When Cl|Ge5Si1|NC at −2% strain with 19×10¹² electrons per cm² is calculated with our DFT code (LDA, charged gate), the applied gate bias is 0.515 V and the gate-stack CET is 1.53 nm.

When HfO2: the (−111) surface of monoclinic HfO2 with 1 C, 1 O and 2 H added, structure 0e0fc9 is calculated with our DFT code (PBEsol), the energy referenced to the starting point is -2.73 eV.

We ran r²SCAN on orthorhombic calcium scandate (CaSc2O4) (space group Pnma, orthorhombic) and found that its magnetic moment per atom is 0.00 μ_B/atom.

When the TiC/2.5 nm HfO2/0.7 nm SiO2 gate stack with 3 N in the O layer and 4 Al in the contact atomic layer is calculated with VASP (PBE), the Vth is -0.0597 V, the base-10 logarithm of the gate leakage current density is -5.27 A/cm² and the effective metal work function is 4.16 eV.

When tetragonal Ho2ScNi2 (space group P4/mbm, tetragonal) is calculated with r²SCAN, the density is 8.12 g/cm3 and the electronic DOS g(E_F) is 0.734 per eV per atom.

When a (11-20) slab of rhombohedral lead scandium tantalate (Pb2ScTaO6) (space group R3, rhombohedral) is calculated with r²SCAN, the ionisation potential from a semi-local functional is 5.84 eV and the electron affinity χ from a semilocal functional is 2.31 eV.

When ZnBe3Te4 (space group P3m1) is calculated with HSE06, the theoretical minimum direct band gap is 3.01 eV.

When hexagonal Mo5N6 (space group P6_3/mcm, hexagonal) is calculated with r²SCAN, the cell volume per atom is 10.4 Å³/atom.

We ran r²SCAN on monoclinic AcPt2Sn2(51-1) surface (space group C2/m, monoclinic) and found that its surface energy σ is 0.81 J/m2.

When cubic Au2ZrSn(110) surface (space group Fm-3m, cubic) is calculated with r²SCAN, the surface energy σ is 0.72 J/m2.

We ran r²SCAN on Ti2C (space group Fd-3m) and found that its theoretical electronic band gap is 0.00 eV.

We ran r²SCAN+rVV10 on cubic perovskite cesium lead triiodide(100) surface and found that its surface energy σ is 0.15 J/m2.

When orthorhombic CaAgSi (space group Pnma, orthorhombic) is calculated with r²SCAN, the formation energy is -0.39 eV/atom.

When hexagonal Nb2HSe4 (space group P-6m2, hexagonal) is calculated with r²SCAN, the formation energy is -0.93 eV/atom.

When tetragonal ThMnGe3 (space group I4mm, tetragonal) is calculated with r²SCAN, the cell volume per atom is 19.3 Å³/atom.

When rhombohedral Cs2(IO3)I (space group R3m, rhombohedral) is calculated with r²SCAN+rVV10, the theoretical electronic band gap is 3.94 eV.

When triclinic LuZrF7 (space group P-1, triclinic) is calculated with r²SCAN, the formation energy is -4.17 eV/atom.

We ran r²SCAN+rVV10 on monoclinic CsInZr2O6 (space group C2/m, monoclinic) and found that its theoretical electronic band gap is 4.56 eV.

We ran r²SCAN+rVV10 on trigonal Pt2Ga3 (space group P-3m1, trigonal) and found that its formation energy is -0.63 eV/atom.

When ZnTe–CdTe mixed crystal with 10% CdTe and P impurities at a density of 10^16.67 cm⁻³ (growth conditions: 700 °C, anion share 0.2) is calculated with our DFT code (r²SCAN), the log10 of the hole concentration in cm⁻³ is 17.12, the log₁₀ solid solubility (cm⁻³) is 20.04 and the dopant chemical potential relative to saturation is -1.22 eV.

When trigonal YNb2CN2(01-12) surface (space group P-3m1, trigonal) is calculated with PBE, the WF is 2.65 eV.

When trigonal LaAl2Si2(01-11) surface (space group P-3m1, trigonal) is calculated with r²SCAN, the WF is 3.37 eV.

When trigonal cesium nonachlorodithallate(III) (Cs3Tl2Cl9) (space group P-3m1, trigonal) is calculated with r²SCAN+rVV10, the formation energy is -1.63 eV/atom.

When rhombohedral Y6H8Se5 (space group R3m, rhombohedral) is calculated with r²SCAN+rVV10, the cell volume per atom is 15.6 Å³/atom.

When monoclinic La4NiN(100) surface (space group C2/m, monoclinic) (no spin) is calculated with r²SCAN, the surface energy σ is 0.70 J/m2.

We ran r²SCAN on tetragonal TiSiAs (space group P4/nmm, tetragonal) and found that its density is 5.32 g/cm3, its energy above the lowest-energy combination of other phases is 50 meV atom⁻¹, its E_coh per atom is 4.73 eV/atom and its electronic DOS g(E_F) is 0.35 per eV per atom.

We ran HSE06 on rhombohedral BiAlO3 (space group R3c, rhombohedral) and found that its theoretical electronic band gap is 4.07 eV.

We ran r²SCAN+rVV10 on rhombohedral Cs3As2Cl9 (space group R3m, rhombohedral) and found that its density is 3.51 g/cm3, its energy above the lowest-energy combination of other phases is 10 meV atom⁻¹ and its E_coh per atom is 3.04 eV/atom.

We ran our DFT code (PBEsol) on InP: the InP(110) surface with 2 O, 1 Si and 2 H added, structure f26835 and found that its energy referenced to the starting point is -0.54 eV.

When tetragonal SrBe2N2 (space group I4/mcm, tetragonal) is calculated with DD-r²SCANH with spin-orbit coupling, the offset of the lowest direct gap above the band gap computed with DD-r²SCANH is 0.12 eV.

We ran r²SCAN on a neutral Si vacancy in BaHfSi3O9 (space group P-6c2) (Si-rich) and found that its defect formation enthalpy ΔH_f is 13.39 eV.

We ran r²SCAN+rVV10 on WC-type zirconium monotelluride(21-30) surface and found that its surface energy σ is 1.41 J/m2.